| compound | system | functional | remark | result |
|---|---|---|---|---|
| bond scission of adsorbed SiOH that gives OH* and Si* on molybdenum (110) | - | optB88-vdW//rev-vdW-DF2 | not checked against measurements | reaction energy (each species adsorbed separately) -0.30 eV |
| CH₂C(CH₂)CH₂O* → TMM* + O* on the Ru(101̄1) surface | tmm: trimethylenemethane | optB88-vdW//rev-vdW-DF2 | not checked against measurements | reaction energy (each species adsorbed separately) -1.10 eV |
| methylated amorphous SiO2 (a model of SiOCH), with 2.8 Si-CH3 and 1.4 OH per nm², carrying the product of O-H* + Ru(cymene)(chd) → O-Ru(cymene)(chd·H)* | reaction Ru(cymene)(chd·H)* + H2 → RuH(cymene)(chd·H)* + H* (with that H on an atom that held the fragment), 1.45 nm² cell | r2SCAN+rVV10 | not checked against measurements; a product has no bond to the surface, and might desorb; one patch of a glass that a learned potential made; other bonds change too; the slab may have a lower form | reaction energy (from the separated reactants to the adsorbed products) -0.58 eV |